AlLaRu in Imma, orthorhombic, +0.75% biaxial strain in the (001) plane by GGA-PBE => distance from lanthanum to the furthest atom in its first coordination sphere 2.791 Å, (001) out-of-plane strain -0.744 %
La2ScAlO6 in C2/m, +1.5% biaxial strain in the (100) plane by r²SCAN => distance from lanthanum to the furthest atom in its first coordination sphere 2.544 Å, (100) out-of-plane strain -1.108 %
LaTiSi2 in Pmn21, +1% biaxial strain in the (001) plane by GGA-PBE => distance from lanthanum to the furthest atom in its first coordination sphere 3.221 Å, (001) out-of-plane strain -0.614 %
La4O9Y2 in C2/m, monoclinic, +1% biaxial strain in the (001) plane by GGA-PBE => distance from lanthanum to the furthest atom in its first coordination sphere 2.727 Å, (001) out-of-plane strain -1.408 %